Task: estimate the r²SCAN result for CdNi4P3 (Imm2).
Answer: electric field gradient (EFG) Vzz at cadmium nuclei 3.82 ×10²¹ V/m² and electric field gradient asymmetry η at the cadmium nucleus 0.21

Task: estimate the r2SCAN+rVV10 result for PbBa4Cl10 (R-3m).
Answer: energy above hull (E_hull) 22 meV atom⁻¹, atomisation energy per atom 4.37 eV atom⁻¹, crystallographic density Dx 3.92 g/cc and E_form (SOC) -2.672 eV atom⁻¹

Task: estimate the r²SCAN result for TcFr2F6 (P-3m1).
Answer: calculated minimum direct band gap 2.88 eV and calculated band gap including spin-orbit coupling 2.81 eV

Q: What does r²SCAN give for Fe8ScY3 (R3m)?
A: The spontaneous magnetization is 0.88 T and the spin polarization at the Fermi level is -70 %.

Q: What does r2SCAN+U shifted to the HSE06 gap give for MnMgTeO6 (P312)?
A: The static refractive index n(0) is 2.07, the ion-clamped dielectric constant is 4.31, the RI at 589 nm is 2.14, the zero-frequency electronic birefringence Δn(0) is 0.181, the birefringence at 589 nm is 0.206 and the Abbe number is 22.

Q: What does r2SCAN+rVV10 give for U2LaK3S6 (C2/m)?
A: The formation energy per atom is -1.92 eV atom⁻¹.

Q: What does r²SCAN give for Ba2CuGa3Sn4 (P-4m2)?
A: The plasma frequency is 4.58 eV, the root-mean-square Fermi velocity is 8.28 ×10⁵ m/s, the ρ0λ product is 22.7 ×10⁻¹⁶ Ω m², the lowest Drude plasma frequency is 1.36 eV, the largest principal plasma frequency is 5.52 eV and the resistivity scaling figure of merit ρλ for the best axis is 16.1 ×10⁻¹⁶ Ω m².

Q: What does r²SCAN give for CuCa3 (P4/mmm)?
A: The average Ca Bader charge is 0.65 e and the average Cu Bader charge is -1.95 e.

Task: estimate the r²SCAN result for RhNi2Cr (Pmm2).
Answer: net magnetization 0.00 Bohr magnetons per atom

Task: estimate the r2SCAN+rVV10 result for YbNdSe3 (Cmcm).
Answer: bulk modulus B 66 GPa

Task: estimate the r²SCAN result for Am2SrK3O6 (C2/m).
Answer: K 3p orbital occupancy per atom 5.9, centroid of the occupied K 3p PDOS (EF = 0) -14.57 eV, Am 6d orbital occupancy per atom 1.3, centroid of the occupied Am 6d PDOS (EF = 0) -3.92 eV, Am 5f orbital occupancy per atom 6.1 and centroid of the occupied Am 5f PDOS (EF = 0) -1.41 eV

Task: estimate the r2SCAN+rVV10 shifted to the HSE06 gap result for CsPuSn2Br8 (P-1).
Answer: principal refractive index at 589 nm (39° from b) 1.90, n at 589 nm along the indicatrix axis 4° from the crystallographic c axis 1.97 and n (λ = 589 nm, E at 37° to a) 2.02

Task: estimate the r²SCAN result for RhVSb (F-43m).
Answer: V 3d orbital occupancy per atom 3.8, centroid of the occupied V 3d PDOS (EF = 0) -1.71 eV, Rh 4d orbital occupancy per atom 8.4, centroid of the occupied Rh 4d PDOS (EF = 0) -3.40 eV, Sb 5s orbital occupancy per atom 1.6 and centroid of the occupied Sb 5s PDOS (EF = 0) -10.40 eV

Task: estimate the r2SCAN+rVV10 result for C30H26N12S2 (P-1).
Answer: energy separation between the two highest valence bands 0.03 eV

Q: What does r²SCAN give for Au3Y3Sb4 (I-43d)?
A: The pressure coefficient of the band gap dE_g/dP is 0.0 meV/GPa, the calculated band-gap deformation potential dE_g/d ln V is 0.00 eV, the calculated hydrostatic deformation potential of the lowest direct gap (dE/d ln V) is -1.30 eV and the bulk modulus (K) is 86.2 GPa.

Q: What does r²SCAN give for PuCu2Tl2S4 (C2/m)?
A: The net magnetization is 0.00 Bohr magnetons per atom.